Calculations on an iron-for-hafnium substitution (FeHf) in hafnium zirconium oxide (HfZrO4) (Pc, no. 7) (spin-polarized, total moment 6 μB at charge state 0 and 5 μB at charge state -1) with HSE06 (remark: the same atoms are lower as another defect; the spin is unsure) yield a (0/1-) charge transition level above the VBM of 0.86 eV and a (0/1-) charge transition level below the CBM of 4.76 eV. With r²SCAN with HSE06 band edges, we obtain for a carbon interstitial (C_i) in gallium aluminum arsenide (Ga7AlAs8) (F-43m, no. 216) (atomically ordered alloy) (remark: a lower state may be missing; such peaks were too low in GaN) a peak emission energy Eem for hole capture at charge -1 (if radiative) of 0.64 eV.